a zero-bias junction of w-Al0.67Sc0.33N(0001) with Al-terminated RhAl(001) on both sides (8 cation planes thick, ordered alloy with zigzag chains of the rarer cation, CsCl-type RhAl strained to fit the film, abrupt single-domain model, planes counted from the interface that the polarization points away from) was studied in r²SCAN+rVV10 (remark: not checked against measurements; the electrode is strained by up to 5.3%), where its out-of-plane polar cation–anion displacement in cation layer 7 equals 0.53 Å and its out-of-plane polar cation–anion displacement in cation layer 8 equals 0.57 Å. Within PBE0-D3(BJ)//ωB97X-D3(BJ), the gas-phase dissociative ionization e⁻ + SbCl2(OMe) → SbCl(OMe)⁺ + Cl + 2 e⁻ (remark: not checked against measurements) is found to have a reaction threshold energy from thermochemistry at 0 K of 11.16 eV. Within rev-vdW-DF2//r²SCAN+rVV10, H2 adsorbed on a full inhibitor layer of acetylacetone (enol) (bound by Hacac + OH* → C5H7O2* + H2O; 3.0 per nm²) on hydroxylated m-ZrO2(-111) with 4.5 bridging OH/nm² (1.33 nm² cell) (remark: r2SCAN+rVV10 missed its lab check on layers' densities and losses) is found to have a molecular adsorption energy, E(surface + molecule) − E(surface) − E(molecule) of -0.06 eV. Within ωB97M-V//ωB97X-D3(BJ), the gas-phase protolysis TiI4 + N2H4 → Ti(NH2NH)I3 + HI is found to have an Eckart κ(T) for the highest transition state at T = 100 °C of 1, an Eckart κ(T) for the highest transition state at T = 200 °C of 1, an Eckart κ(T) for the highest transition state at T = 300 °C of 1 and an Eckart κ(T) for the highest transition state at T = 400 °C of 1. Within r²SCAN+rVV10, one He atom in F-doped silicon oxide (SiOF) with 7 at.% F (amorphous Si36F8O68 model) (at one cell's bottleneck, in a ring of 11 Si and 11 O atoms, centred 2.21 Å from the nearest atom of the undisturbed glass, closest contact He to O 2.42 Å, at the transition state) (remark: the glass is a bond-switching model) is found to have a largest harmonic wavenumber of the guest species with the host immobilized of 400 cm-1 and a harmonic vibrational frequency of the guest's 2nd highest mode with the glass atoms frozen of 170 cm-1. the Σ11 (332)[1-10] symmetric tilt grain boundary in rock-salt TiN was studied in DFT (r2SCAN) (remark: not checked against measurements), where its interfacial work of separation equals 3.48 J/m2. YSi (Cmcm) (0.2 at.% excess Y) was studied in r²SCAN + dilute-defect thermodynamics (remark: this method missed its lab check on diffusion in compounds), where its apparent activation energy for b-axis diffusion at 300 °C, Y interstitial mechanism, formation plus migration equals 6.26 eV. Within B2GP-PLYP-D3(BJ)//ωB97X-D3(BJ), dissociative electron ionisation of an isolated HNiPr2 molecule giving neutral (CH3)2CHNHC(CH3)2, H⁺ and 2 outgoing electrons (parent molecule: diisopropylamine) (remark: this method's mean absolute error is over its lab check's limit) is found to have a reaction threshold energy from thermochemistry at 0 K of 17.27 eV. Ca replacing Si in zinc blende GeSi (ordered model, neutral, Ca relaxed off the site) was studied in HSE06 (partly with r²SCAN force constants) + T-matrix and Boltzmann transport (remark: the same calculation in r2SCAN missed its lab check; rough, as its electronic state depends on the k-points; the real, disordered material conducts heat much less well; rough, as it relaxed to another structure than r2SCAN's; that move may be an artifact of one k-point; rough, as its distortion may be an artifact of one k-point), where its κ_L at room temperature with 1 × 10¹⁷ defects/cm³ equals 129 W/mK, its lattice component of the thermal conductivity at room temperature with 1 × 10¹⁸ defects per cm³ equals 111 W/mK, its κ_L at room temperature with 1 × 10¹⁹ defects/cm³ equals 67.7 W/mK and its κ_ph (T = 300 K, N_def = 1 × 10²⁰ cm⁻³) equals 24.8 W/mK. An O atom (bonded to 3 Ga; 2.41 Å from the defect) at interstitial H (charge -1; as H on metal; nearest metals Ga at 1.6 Å, Ga at 2.0 Å, Ga at 2.7 Å, Ga at 2.8 Å and Ga at 3.2 Å) in amorphous Ga2O3 (a-Ga2O3) was studied in DFT (r2SCAN) (remark: such values missed their lab check; a learned potential made the glass; usually not the lowest form at this charge), where its ¹⁷O quadrupolar coupling constant C_Q equals 5.60 MHz and its quadrupole asymmetry parameter η equals 0.23. Cu self-diffusion along the Σ9 (111)/(-1-15)[1-10] asymmetric tilt grain boundary in fcc Cu was studied in RPBE (remark: the same calculation in r2SCAN missed its lab check; may depend on the cell's width), where its migration energy of the Cu self-interstitial atom (SIA) in the [11-2] direction equals 1.20 eV. InP(110) + 4.1 F/nm² (adsorbed on the bare surface) (1.47 nm² cell) was studied in r²SCAN+rVV10 (remark: a rebuilt layer, which a real surface needn't reach; this method missed its lab check on level shifts), where its highest occupied energy level in the top half of the slab with respect to vacuum equals -5.50 eV and its E_LUMO − E_vac for the upper half of the slab equals -4.00 eV. H solute at the Σ9 (221)[1-10] STGB in bcc Mo (1.12 solute atoms per nm²) was studied in DFT (PBEsol) (remark: the same calculation in r2SCAN missed its lab check), where its E_seg at the most stable site (reference: most stable site in bulk Mo, negative = bound) equals -0.92 eV. [In(C6H5O)(H2O)5]²⁺ in aqueous solution (octahedral, singlet, ligand bound by 1 phenolic O; ligand, in any protonation state: phenolate) was studied in B3LYP-D4/C-PCM with 12 explicit outer waters, where its mean bond length from In to the ligand's phenolic O equals 2.114 Å, its mean bond length ⟨In–O_w⟩ equals 2.220 Å, its count of donated hydrogen bonds to outer-sphere water equals 10 and its number of hydrogen bonds donated to the solute by outer-shell water molecules equals 4. Within RPBE ΔSCF on r²SCAN+rVV10 geometries, an F atom (in C4F5; bonded to C; F-C 1.39 Å; one of 3 alike) of reacted hexafluorobutadiene (split into F (on Ru) and C4F5 (on O and Ru)) on O-precovered Ru(0001) (0.25 ML, hcp sites, 2×2) (coverage 0.99 per nm²) (remark: not checked against measurements; other products may be lower) is found to have a core-level shift (CLS) of F 1s, after addition of the surface's pre-adsorption work function, with respect to F bonded to C and 1.35 Å from its heavy neighbour in the free C4F6 molecule of -3.26 eV. an isolated pair of neutral Lu and W atoms (lowest electronic state found, head-on collision, by centre-of-mass energy) was studied in scalar-relativistic r²SCAN (remark: not checked against measurements), where its turning-point distance for a collision energy of 300 eV equals 0.969 Å, its turning-point distance for a collision energy of 1000 eV equals 0.749 Å and its turning-point distance for a collision energy of 3000 eV equals 0.572 Å.